Q: What does HSE give for Pt on Ga's site in InGaZnO4 (P2/m) (Ga and Zn ordered in rows, charge +2, spin 1/2, about C1 symmetry, nucleus: Zn with 4 O at 1.94 to 2.10 Å, 3.51 Å from the atom with the most spin) (remark: the isotropic part lacks core polarization)?
A: The ⁶⁷Zn isotropic hyperfine interaction A_iso is -2.52 MHz and the Zn-67 anisotropic HFCC A_dip (A∥ = A_iso + 2A_dip) is 1.61 MHz.

Q: What does HSE give for Ru_Zn in ZnO (charge +1, spin 5/2, about C3v symmetry, nucleus: Zn with 4 O at 1.95 to 2.01 Å, 3.3 Å from the atom with the most spin, mean of 6 alike) (remark: the isotropic part lacks core polarization)?
A: The ⁶⁷Zn isotropic hyperfine interaction A_iso is 0.16 MHz and the Zn-67 anisotropic HFCC A_dip (A∥ = A_iso + 2A_dip) is 0.19 MHz.